Formula & Space group & Case & Theory & Remark & Result \\
\hline
CaCdTi4O8 & Amm2 & - & LDA & doubtful: it includes the strain energy of another functional's geometry & formation energy per atom -3.08 eV per atom \\
Ca$_{3}$YNP$_{2}$ & Immm, no. 71 & -0.75% [001] uniaxial strain & PET-OMat-S+D3(BJ) (machine-learned potential) & - & strain energy 0.552 meV atom⁻¹; σ$_{uniaxial}$ (tensile > 0) -1.076 GPa \\
Sr$_{3}$CoPtO$_{6}$ & R$\bar{3}$c, no. 167 & - & r²SCAN & - & largest on-site spin moment 2.610 μB \\
Ta3W2Mo3 & Imm2 & -0.5% biaxial strain in the (010) plane & GGA-PBEsol & - & D(E) averaged from about 0.2 eV below to about 0.2 eV above E$_{F}$ 0.514 states/eV per atom; strain energy 1.103 meV atom⁻¹; average in-plane normal stress (+ tensile, − compressive) -2.113 GPa \\
Nb$_{2}$SiC & P6$_{3}$/mmc, no. 194 & biaxial ε$_{∥}$ = -1%, (0001) plane & revTPSS & - & D(E) averaged from about 0.2 eV below to about 0.2 eV above E$_{F}$ 0.352 states/eV per atom \\
SrY4Ag5 & P4/mmm & - & GGA-PBEsol & - & formation energy per atom -0.32 eV per atom \\
Cs$_{4}$NaLiB$_{2}$P$_{4}$ & Cm, no. 8 & - & DD-RSH-CAM & - & calculated energy band gap 2.96 eV \\
Ga2Te5 & C2/c & - & rVV10 & doubtful & hole eff. mass (directional harmonic avg.) 0.315 mₑ \\